DFT results

## GeHfO3 (R3m, rhombohedral)
rev-vdW-DF2 results
direction-averaged hole mass mh (harmonic mean): 1.485 m_0

## cubic BaOsO3
HSE06 hybrid DFT results
maximum site-projected spin moment: 1.151 μ_B

## Sr2Ir3AgGa4 (P-4m2), neutral Ir vacancy (4-fold site), 30-atom cell
HSE06 hybrid DFT results
density of states within about 0.4 eV of the Fermi energy: 0.410 states/eV per atom

## ordered Sn0.5Ge1.5C (P3m1, trigonal), (11-20)-oriented surface, film thickness 5.4 Å
r2SCAN meta-GGA results
work function: 4.63 eV

## Co3Si (P6_3/mmc, hexagonal), Cu-for-Co substitution (Cu_Co), 1 out of 18
GGA-PBEsol results
density of states within about 0.4 eV of the Fermi energy: 1.331 states/eV per atom

## K3MoO3F3 (R3, rhombohedral)
M06 results
computed largest Eg near the Fermi energy: 6.520 eV
computed HOMO-LUMO energy gap ΔEHL: 6.520 eV

## Ca5AuZn4 (P4/mmm)
r2SCAN meta-GGA results
ΔEf: -0.34 eV per atom

## Sr2Zn3InAl4 (C222, orthorhombic)
GGA-PBEsol results
density of states within about 0.4 eV of the Fermi energy: 0.323 states/eV per atom

## RbKBrI (P4/mmm), (110) surface, 10.4 Å film
r2SCAN meta-GGA results
⟨dNN⟩: 3.463 Å
film thickness (nucleus to nucleus): 7.147 Å
shortest interatomic distance d_min: 3.407 Å

## NiAuIn4 (P4/mmm, tetragonal), (101)-oriented surface, film thickness 14.6 Å
AM05 results
remark: doubtful: it includes the strain energy of another functional's geometry
surface formation energy: 0.84 J m⁻²

## Sc6GeS5 (C2/m, monoclinic)
DFT-LDA results
density of states within about 0.4 eV of the Fermi energy: 0.460 states/eV per atom

## Ta2MnFe7Cd2 (Pm, monoclinic)
GGA-PBEsol results
average nearest-neighbor distance around Fe (CN = 6): 2.386 Å
average nearest-neighbor distance around Mn (CN = 6): 2.384 Å

## V3PtN (C2/m, monoclinic)
r2SCAN meta-GGA results
shortest interatomic distance d_min: 1.958 Å

## SrRhO6I (P312), neutral Rh interstitial, 27-atom cell, from the pure elements
GGA-PBEsol results
E_form: 2.27 eV

## Sc4Hf5ZrCo4 (P1, triclinic)
PET-OMat-S (machine-learned potential) results
G_Hill: 33.49 GPa
Hill-averaged Young's modulus: 89.42 GPa
maximum zone-centre vibrational frequency of the computational cell: 199.5 cm^-1
mixing energy relative to Sc2Zr3Co2 and Sc2Hf3Co2 in the C2/m structure: 1.582 meV per atom
νH: 0.335
vL (polycrystal): 3.964 km s⁻¹

## Y2CuGa (P4/mmm), (110) surface, 7.3 Å film
mBEEF results
density of states within about 0.2 eV of the Fermi energy: 0.730 states/eV per atom

## dicobalt germanide (P4/nmm, tetragonal), neutral B in an interstitial position (B_i), 24-atom supercell
WC results
density of states within about 0.4 eV of the Fermi energy: 1.053 states/eV per atom
spin polarisation near the Fermi level: -33.73 %
net spin magnetic moment per cell: 10.17 μ_B
maximum site-projected spin moment: 1.226 μ_B

## HfMn6Sn6 (P6/mmm, hexagonal), (10-11)-oriented surface, film thickness 8.2 Å
AM05 results
net spin moment: 1.10 μB/atom

## WRh (P4/mmm), (110) surface, 9.7 Å film
DFT-LDA results
remark: doubtful: it includes the strain energy of another functional's geometry
surface formation energy: 3.58 J m⁻²

## ScAu5 (C2/m, monoclinic)
PET-MAD-S 1.6 (machine-learned potential) results
ΔEf: -0.44 eV per atom

## Rb2KCu3P2 (R-3m, rhombohedral)
WC results
remark: doubtful: it includes the strain energy of another functional's geometry
ΔEf: -0.27 eV per atom

## iron (P6/mmm, hexagonal)
PBEsol+SOC results
remark: doubtful
density of states within about 0.4 eV of the Fermi energy: 1.214 states/eV per atom
maximum site-projected spin moment: 1.312 μ_B
maximum absolute m_orb over all atomic sites: 0.031 μ_B
experimental value: Fe (γ (fcc)): ordered moment = 0.7 μB (for Fe, precipitates in fcc copper, 1.5-4.6 K, neutron diffraction)

## Ca6S5 (C2/m, monoclinic), (010)-oriented surface, film thickness 6.0 Å
HISS results
remark: doubtful: it includes the strain energy of another functional's geometry
surface formation energy: 1.06 J m⁻²

## Mn3Ge2 (R-3m)
PET-OMat-S (machine-learned potential) results
G_Hill: 71.88 GPa
Hill-averaged Young's modulus: 174.5 GPa
C11: 243.4 GPa
C12: 89.32 GPa
C13: 16.28 GPa
C33: 202.3 GPa

## Ti10VSb5 (C2, monoclinic)
GGA-PBEsol results
density of states within about 0.4 eV of the Fermi energy: 1.003 states/eV per atom

## Co6Hf2ZrSi6 (C2/m), neutral Co-on-Si antisite (site 1 of 3), 30-atom cell
r2SCAN meta-GGA results
average nearest-neighbor outward relaxation at the defect site: -0.031 Å
largest displacement of a host atom: 0.075 Å

## ScCrAs2 (R-3m, rhombohedral), (11-20)-oriented surface, film thickness 5.6 Å
HSE06 hybrid DFT results
net spin moment: 0.83 μB/atom

## alpha-PbO2 (Pbcn), Mg substituting for Pb, 12.5% Mg
HSE06 hybrid DFT results
remark: doubtful: the moment doesn't fit the electron count, so bands are partly filled on this k-mesh
computed largest Eg near the Fermi energy: 0.417 eV
computed HOMO-LUMO energy gap ΔEHL: 0.000 eV
net spin magnetic moment per cell: 2.25 μ_B
maximum site-projected spin moment: 0.458 μ_B
experimental value: undoped PbO2 (β, P42/mnm): optical gap = 1.7 eV

## AlNbC2 (R-3m), (11-20) surface, 6.2 Å film
mBEEF results
E_vac − E_CBM: 4.32 eV

## Ge2Si (P2_1, monoclinic), neutral Ge vacancy (V_Ge) (site 4 of 4), 24-atom simulation cell, Si-rich chemical potentials
GGA-PBEsol results
E_form: 2.48 eV

## ordered In0.25Al0.75Sb (R3m, rhombohedral), (11-20)-oriented surface, film thickness 8.8 Å
r2SCAN meta-GGA results
E_vac − E_VBM: 5.04 eV

## Hf2VS4Se2 (C2/m, monoclinic)
HSE06+D3(BJ) results
remark: doubtful
computed bandgap: 0.47 eV